First-principles data

At the PBEsol against the same mixture level, Ti2O3F2 [Cmmm] (compare: mixture) shows a formation energy with respect to competing phases (PBEsol) of 16 meV/atom.
According to PBEsol against the same mixture, ZrNH [F-43m] (compare: mixture) has a formation energy with respect to competing phases (PBEsol) of 72 meV/atom.